We ran LDA on CsSnCO3F in P-6m2, No. 187 and found that its reciprocal of the direction-averaged inverse hole effective mass is 0.592 mₑ.
We ran HSE06 on strontium hexafluoroplumbate in R-3, No. 148 (remark: doubtful) and found that its reciprocal of the direction-averaged inverse hole effective mass is 5.867 mₑ.
When In3Al2P2As3 in Imm2, No. 44 is calculated with MS0, the reciprocal of the direction-averaged inverse hole effective mass is 0.206 mₑ.
When RaTe2 in C2/c, No. 15 is calculated with PBEsol, the reciprocal of the direction-averaged inverse hole effective mass is 0.928 mₑ, the VRH shear modulus G is 10.14 GPa, the Hill Young's modulus EH is 26.93 GPa, the highest phonon frequency at q = 0 for the cell used in the calculation is 142.5 cm^-1, the ν (Hill average) is 0.328 and the polycrystalline longitudinal sound velocity is 2.489 km s⁻¹.
We ran r2SCAN on Li3SbSeS3 in Cm (remark: doubtful) and found that its reciprocal of the direction-averaged inverse hole effective mass is 1.699 mₑ.
When AgZn2AlS4 in I-42m, No. 121 is calculated with optB86b-vdW, the reciprocal of the direction-averaged inverse hole effective mass is 0.566 mₑ.
We ran r2SCAN on Na2Cu2SSe in Amm2, No. 38 (remark: doubtful) and found that its reciprocal of the direction-averaged inverse hole effective mass is 0.524 mₑ.
We ran r2SCAN+D3(BJ) on ZrSn2S5Se in P3m1, No. 156 and found that its reciprocal of the direction-averaged inverse hole effective mass is 0.607 mₑ.